First-principles data

crystal  space group  system  theory  remark  result
AsBeCs  P$\bar{6}$m2  -  DFT-PBEsol  -  K$_{0}$ 40 GPa
Al$_{2}$AsIn$_{3}$P$_{4}$  Imm2  -  DFT-r2SCAN  -  a-axis length 4.071 Å; lattice constant b 4.082 Å; c 28.87 Å; mass density 4.133 g/cm³; average distance from each atom to its closest neighbor 2.464 Å
O$_{4}$PtTe  I$\bar{4}$  -  DFT-r2SCAN  -  mass density 7.170 g/cm³; average distance from each atom to its closest neighbor 1.891 Å; a-axis length 6.434 Å; c 4.326 Å; average nearest-neighbor distance at the 4-coordinate Te site 1.871 Å
Mo2TaW2N5  P3m1  -  r2SCAN+SOC  doubtful: it includes the strain energy of another functional's geometry  heat of formation -0.50 eV atom⁻¹
spinel MgO$_{4}$Ti$_{2}$  -  under biaxial strain of +3% in the (110) plane  GFN1-xTB (tight binding)  without LO-TO splitting  highest Γ-point phonon frequency 531 cm⁻¹
As$_{4}$In$_{5}$N  Imm2  -  r2SCAN+rVV10  -  D(E) averaged from about 0.4 eV below to about 0.4 eV above E$_{F}$ 0.042 states/eV per atom
GaInO$_{4}$Zn  R3m  under 10 GPa  PET-OMAD-S (machine-learned potential)  -  average volume per atom 11.1 A^3/atom
Cd$_{4}$PbS$_{3}$Se$_{2}$  C2/m  -  DFT-r2SCAN  -  electron effective mass m* 0.27 m_e
GeSn2  P3m1  +1.5% uniaxial strain along [0001]  DFT (LDA)  -  D(E) averaged from about 0.4 eV below to about 0.4 eV above E$_{F}$ 0.142 states/eV per atom
ordered MgS$_{0.25}$Te$_{0.75}$  Amm2  -  r2SCAN+D3(BJ)  -  average volume per atom 30.1 A^3/atom
CsK$_{3}$Se$_{4}$Zn$_{2}$  Cm  -  BLYP  -  electron effective mass m* 0.25 m_e
AgCdCuSiTe$_{4}$  I$\bar{4}$  -  HSEsol  -  calculated E$_{g}$ (direct) 1.179 eV